DFT results

* lead zirconate [Pbam, orthorhombic], arsenic substituting for oxygen (AsO), 4e site, 2 Zr + 2 Pb neighbors, mean distance 2.33 Å: r²SCAN (remark: this charge state isn't settled) local magnetic moment on the As atom in charge state +4, within its PAW sphere 0.25 Bohr magnetons